Computed values

According to PBEsol, Co5Ni (P2/m) (biaxial ε_∥ = -1.5%, (001) plane) has a V/N of 10.1 Å³/atom.